1. tetragonal Ca2NiAuN in P4/mmm: r2SCAN magnitude of CQ(Ni) 8.65 MHz, Ni NQR frequency ν_NQR (highest line) 4.33 MHz, EFG Vzz (N) -0.50 ×10²¹ V/m², asymmetry parameter of the electric field gradient at N 0.00, magnitude of CQ(N) 0.249 MHz, N NQR frequency ν_NQR (highest line) 0.187 MHz
2. rhombohedral LuBi(BO3)2 in R-3: r2SCAN magnitude of CQ(Bi) 73.2 MHz, Bi NQR frequency ν_NQR (highest line) 12.2 MHz, EFG Vzz (B) 3.14 ×10²¹ V/m², asymmetry parameter of the electric field gradient at B 0.00, magnitude of CQ(B) 3.08 MHz, B NQR frequency ν_NQR (highest line) 1.54 MHz
3. BaZrI6 in C2/m: r2SCAN+rVV10 magnitude of CQ(Zr) 3.55 MHz, Zr NQR frequency ν_NQR (highest line) 1.01 MHz
4. hexagonal SrPdAl9 in P63/mmc: r2SCAN magnitude of CQ(Pd) 18.1 MHz, Pd NQR frequency ν_NQR (highest line) 5.42 MHz